DFT results

Sn$_4$Au$_3$Li [P6$_3$mc, hexagonal] by r2SCAN meta-GGA → 450 nm reflectance 72 %, 550 nm reflectance 74 %, 633 nm reflectance 71 %, 650 nm reflectance 70 %
Au$_3$Cu$_3$Pd$_2$ [Immm, orthorhombic] by r2SCAN meta-GGA → ρλ along the worst axis 11.3 ×10⁻¹⁶ Ω m²
FeNaK$_2$F$_6$ [Fm$\bar{3}$m, cubic] by r²SCAN+U → Weiss temperature θ$_W$ -4.9 K
Pd$_3$RuY$_4$ [P4/mmm, tetragonal] by r2SCAN meta-GGA → computed electronic band gap 0.00 eV